Calculated properties

Task: estimate the r2SCAN+rVV10 result for Sn2TlCl6 (space group C2/m, no. 12).
Answer: states at Fermi level with spin-orbit coupling 0.14 per eV per atom